Y3RhIrPtZn3 (P-6); r2SCAN; optical reflectivity R at 450 nm: 51 %; optical reflectivity R at 550 nm: 51 %; optical reflectivity R at 633 nm: 56 %; optical reflectivity R at 650 nm: 58 %
Y4Pd3Cu (Pmm2); r2SCAN; ε′(633 nm): -3.2; absorptive part ε_2 of the complex permittivity for 633 nm light: 14
Hf2MnGe2 (C2/m); r2SCAN; resistivity × MFP, worst axis: 47.3 ×10⁻¹⁶ Ω m²
ZrMnNi (Imma); r2SCAN; total magnetic moment per atom: 0.90 μB per atom
Cs2KNp2S7 (I4/mmm); r2SCAN+rVV10; K NQCC (absolute value): 0.217 MHz; highest-frequency K NQR line: 0.113 MHz
Cs3SbS4 (Pnma); r2SCAN+rVV10; compression modulus: 17 GPa
VRh6Zn (P4/mmm); r2SCAN; color coordinate L*: 90; a* value: 0.00; CIE b*: 1; chroma (C*_ab): 1
Sr2RhPtSn4 (Amm2); r2SCAN; optical reflectivity R at 450 nm: 44 %; optical reflectivity R at 550 nm: 43 %; optical reflectivity R at 633 nm: 43 %; optical reflectivity R at 650 nm: 43 %